## wurtzite AlN with Sr on 12.5% of the cation sites and Zr on 12.5% of the cation sites, stress-free, one quasi-random Al36Sr6Zr6N48 cell, uniform polarization reversal through the layered hexagonal structure
HSE06 on r2SCAN+rVV10 geometries results
calculated band-gap energy (at the transition state): 2.9 eV

## perovskite BaZrO3 with 1 Sc for Zr and 1 Ta for Zr in 8 formula units, lowest arrangement found, stress-free, space group P4/mmm
DD-PBE0 on r2SCAN+rVV10 geometries results
remark: not checked against measurements; its symmetry isn't settled
calculated band-gap energy: 4.6 eV

## perovskite SrZrO₃:Y,Ta (1 Y_Zr + 1 Ta_Zr per 8 f.u.), lowest-energy configuration in the search, zero-stress geometry, symmetry P1̄
LDA results
remark: not checked against measurements
calculated band-gap energy: 3.1 eV

## Ga and La co-doped wurtzite AlN (4.17% and 4.17% of cation sites, respectively), zero stress, one Al₄₄Ga₂La₂N₄₈ SQS supercell, coherent switching path through the planar layered-hexagonal structure
HSE06 on r2SCAN+rVV10 geometries results
calculated band-gap energy (at the transition state): 3.9 eV